DFT results

Zn4MgS5 (I-4m2); r2SCAN; lattice constant a: 3.845 Å; c lattice constant: 27.27 Å; crystallographic density Dx: 3.674 g/cm3; mean nearest-neighbour (NN) spacing: 2.349 Å
AsSBr (P-1), at 4 GPa; optB88-vdW; calculated band gap: 1.2 eV [expt.: AsSBr (phase not stated) at ambient pressure: optical gap 2.67 eV (absorption edge)]
2H-NiBaO3; r2SCAN; E_form: -2.0 eV/atom
Al6PAs5 (P-4m2); PBEsol; electron effective mass m*: 0.31 m_0
GaAuNiSr (R3m); MACE-MPA-0 (machine-learned potential); second-order elastic constant C44: 15.98 GPa; Poisson's ratio from the Hill-averaged bulk and shear moduli: 0.310; longitudinal wave speed cL in a polycrystal: 3.253 km/s; aggregate shear-wave velocity VS: 1.707 km/s; Debye temperature (elastic): 201.7 K
PtTi3 (Pm-3n); LDA (remark: without LO-TO splitting); ω_max(Γ): 322 1/cm
CaSr2O3 (P-3m1), (0001) in-plane biaxial strain of +0.5%; rSCAN; cell volume per atom: 16 Å3/atom
WSr2O5 (C2/c), (001) in-plane biaxial strain of +1.2%; PET-OMAD-S (machine-learned potential); maximum zone-centre vibrational frequency of the computational cell: 877.0 1/cm; elastic strain energy: 1.961 meV atom⁻¹; average in-plane stress (tensile positive): 1.735 GPa
Ti2HfS6 (P-31m); HSE06+D3(BJ); calculated direct band gap: 1.436 eV
Ca3BaO4 (P4/mmm); HSE06 (remark: without LO-TO splitting); ω_max(Γ): 513 1/cm
Pd2AsTe (P-6m2); PBEsol; in-plane ρ0 × λ (⊥ c): 11.16 10⁻¹⁶ Ω m²; ρλ along the c-axis: 9.649 10⁻¹⁶ Ω m²
PtTa2Zr2 (I4/mmm); PBEsol; softest optical mode frequency at q = 0 (negative if unstable): 81.84 1/cm; e-ph resistivity at room temperature (I ∥ ab): 24.37 μΩ cm; phonon-induced electrical resistivity in the c direction at room temperature: 32.84 μΩ cm; λ: 0.586; electronic MFP λe (T = 300 K): 3.921 nm
AsF3 (Cmcm); r2SCANh; calculated band gap: 5.0 eV
Al8P4As3Sb (P3m1), under uniaxial strain of -1.5% in the [11-20] direction; r2SCAN; average Poisson strain: 0.349 %
Ag2CaSrP2 (P-3m1); LDA; calculated band gap: 0.0 eV
Sn3Se4Te2 (P-3m1); rVV10; softest optical mode frequency at q = 0 (negative if unstable): 19.19 1/cm
ZrSi2 (Cmcm), -3% biaxial strain in the (001) plane; HISS; calculated band gap: 0.0 eV [expt.: unstrained ZrSi2 (Cmcm): band gap 0 eV (metallic, no gap)]
GaN (R3m), (0001) in-plane biaxial strain of +1.6%; DD-PBE0; calculated direct band gap: 2.934 eV [expt.: unstrained GaN (P63mc): band gap 3.3 eV (298 K)]
TaNbIr4Al6 (I4/mmm); r2SCAN (remark: without LO-TO splitting); ω_max(Γ): 440 1/cm
Ag2YSr (P4/mmm), at the lattice parameters of SrCaAg2; r2SCAN; ρλ along the c-axis: 12.95 10⁻¹⁶ Ω m²
InAu2AsS4 (P1); PBEsol; softest optical mode frequency at q = 0 (negative if unstable): 29.77 1/cm; relative permittivity εr (electronic contribution, averaged over directions): 9.264; directionally averaged long-wavelength refractive index: 3.044
Sn3S5Te (P31m); vdW-DF-C09 (remark: doubtful: it relaxed to a cell whose proportions differ from the given one's by over 8%); directionally averaged hole effective mass (harmonic mean): 0.548 m_0
BiScS2 (P1); r2SCAN; softest optical mode frequency at q = 0 (negative if unstable): 34.87 1/cm
NiAs-type BaO; rigid-ion Morse (force field); softest optical mode frequency at q = 0 (negative if unstable): 85.11 1/cm
Sn2Rh (I4/mcm); optB88-vdW (remark: without LO-TO splitting); ω_max(Γ): 192 1/cm
cubic perovskite FeSrO3; PET-OMat-S (machine-learned potential); maximum zone-centre vibrational frequency of the computational cell: 522.1 1/cm
Nb2W2CN (P3m1); BEEF-vdW; cell volume per atom: 13 Å3/atom
Ba3Ca3Se5S (Cm); PBEsol; directionally averaged hole effective mass (harmonic mean): 0.447 m_0; G_Hill: 27.13 GPa; polycrystalline Young's modulus (Hill): 68.08 GPa; maximum zone-centre vibrational frequency of the computational cell: 211.6 1/cm; excess enthalpy over a mechanical mixture of R-3m BaCaS2 and R-3m BaCaSe2: 3.608 meV atom⁻¹; Poisson's ratio from the Hill-averaged bulk and shear moduli: 0.255
Au2In2SnSb (P-4m2); TM; N(E) within ~0.2 eV of EF: 0.395 states/eV per atom
SiGeO4 (P1); LDA; calculated band gap: 4.3 eV
Al3Ru (P-3m1); PBEsol; N(E) within ~0.2 eV of EF: 0.558 states/eV per atom; free-carrier plasma energy averaged over all directions: 7.030 eV; ħω_p,ab: 6.674 eV; bare c-axis plasma frequency ωp,c: 7.694 eV; ⟨ρλ⟩ (orientational average): 7.759 10⁻¹⁶ Ω m²; in-plane ρ0 × λ (⊥ c): 8.421 10⁻¹⁶ Ω m²
TiKO3 (C2/m); vdW-DF-cx (remark: doubtful); electron effective mass m*: 1.31 m_0